Computed values

With DFT-r2SCAN, we obtain for SrGa2Si2 [I4/mmm] a reflection dip wavelength λ_dip of 520 nm and a reflectivity at the dip wavelength of 54 %. With DFT-r2SCAN, we obtain for scandium zirconium silicide (ScZrSi) [P4/nmm] a reflection dip wavelength λ_dip of 720 nm and a reflectivity at the dip wavelength of 46 %. Calculations on Sc6ZnSb2 [P-62m] with DFT-r2SCAN yield a reflection dip wavelength λ_dip of 460 nm and a reflectivity at the dip wavelength of 35 %. With DFT-r2SCAN, we obtain for Ru3Ga2Al intermetallic [Cmmm] a reflection dip wavelength λ_dip of 580 nm and a reflectivity at the dip wavelength of 23 %. Calculations on Sc3OsZn2 intermetallic [Cmmm] with DFT-r2SCAN yield a reflection dip wavelength λ_dip of 390 nm and a reflectivity at the dip wavelength of 46 %. Calculations on Sc4MnRh5 intermetallic [P4/mmm] with DFT-r2SCAN yield a reflection dip wavelength λ_dip of 420 nm and a reflectivity at the dip wavelength of 33 %. With DFT-r2SCAN, we obtain for Pt3Se4 [Fd-3m] a reflection dip wavelength λ_dip of 390 nm and a reflectivity at the dip wavelength of 33 %. With DFT-r2SCAN, we obtain for Ti5Mn4 intermetallic [P-3m1] a reflection dip wavelength λ_dip of 580 nm and a reflectivity at the dip wavelength of 45 %. Calculations on MoPt2-type WPt2 with DFT-r2SCAN yield a reflection dip wavelength λ_dip of 580 nm and a reflectivity at the dip wavelength of 53 %. Calculations on Y8P3Te4Se [R-3m] with r2SCAN+rVV10 yield a reflection dip wavelength λ_dip of 570 nm and a reflectivity at the dip wavelength of 25 %. With r2SCAN+rVV10, we obtain for YScAsTe [R3m] a reflection dip wavelength λ_dip of 530 nm and a reflectivity at the dip wavelength of 32 %. With DFT-r2SCAN, we obtain for BaAg2Au2 [I4/mmm] a reflection dip wavelength λ_dip of 650 nm and a reflectivity at the dip wavelength of 49 %. With DFT-r2SCAN, we obtain for In7Ga2 intermetallic [P-31m] a reflection dip wavelength λ_dip of 660 nm and a reflectivity at the dip wavelength of 75 %. With DFT-r2SCAN, we obtain for Y4NiAl12 [Im-3m] a reflection dip wavelength λ_dip of 400 nm and a reflectivity at the dip wavelength of 56 %. With DFT-r2SCAN, we obtain for magnesium platinum germanide (Mg3Pt12Ge) [P4/mmm] a reflection dip wavelength λ_dip of 700 nm and a reflectivity at the dip wavelength of 60 %. With DFT-r2SCAN, we obtain for LaGeF [Cmcm] a reflection dip wavelength λ_dip of 450 nm and a reflectivity at the dip wavelength of 34 %.